Calculated properties

crystal & space group & system & method & remark & result \\
\hline
cubic CsSnBr₃ & Pm-3m, cubic & - & G0W0 from r²SCAN & - & calculated difference between the direct and fundamental G0W0 band gaps without excitonic effects 0.00 eV \\
Na3LiRe4O16 & P-1 & - & DD-r²SCANH with spin-orbit coupling & - & bandgap difference (lowest direct − fundamental, DD-r2SCANH) 0.09 eV \\
SmBi₃ & Pm-3m, cubic & compare: mixture & PBEsol & 4f levels left out & V0 (PBEsol) 29.37 A^3/atom; E_form at the PBEsol level -0.463 eV atom⁻¹ \\
Rh5Be3Zn2 & P4/mmm & - & r2SCAN & - & magnetization M 0.0 Bohr magnetons per atom \\